Computed values

hexagonal La$_{3}$RhAg$_{2}$In$_{3}$ [P-62m], (10-10) surface plane, 6.5 Å thick film | HSE06 | vacuum work function: 2.5 eV
tetragonal RuIrCo [I4mm], neutral Ru-on-Ir antisite (Ru$_{\mathrm{Ir}}$), cell size N$_{atoms}$ = 27 | r2SCAN (remark: doubtful) | net spin magnetic moment per cell: 17.78 Bohr magnetons | maximum local spin moment: 1.851 Bohr magnetons
W7Mo5 [C2/m], (100) surface, 6.7 Å film | PBEsol | density of electronic states g(E) within roughly 0.2 eV on either side of the Fermi level: 0.932 states/eV per atom
hexagonal Cu$_{6}$InSn [P-6m2], (11-20) surface plane, 10.9 Å thick film | MACE-MPA-0 (machine-learned potential) | surface energy γ: 0.9 J m⁻²
tetragonal Ti$_{3}$MnRh$_{4}$ [P4/mmm] | PBEsol (remark: not the ground state) | a-axis length: 4.146 Å | length of lattice vector c: 6.597 Å
trigonal Ba$_{8}$CaSe$_{3}$Te$_{6}$ [P31m] | PET-MAD-S 1.6 (machine-learned potential) | heat of formation: -2.2 eV atom⁻¹
tetragonal SrNi$_{2}$Si$_{2}$N [I4/mmm], neutral vacant N site (Va$_{\mathrm{N}}$), cell size N$_{atoms}$ = 30 | PBEsol | density of electronic states g(E) within roughly 0.4 eV on either side of the Fermi level: 0.441 states/eV per atom
tetragonal Ca$_{2}$Ag$_{3}$Ga$_{4}$Al [P-4m2], neutral interstitial O (O$_{\mathrm{i}}$), 30-atom cell, μ$_{i}$ = μ$_{i}$(pure element) | HSE06 (remark: doubtful: it includes the strain energy of another functional's geometry) | defect formation enthalpy ΔH$_{f}$: -2.9 eV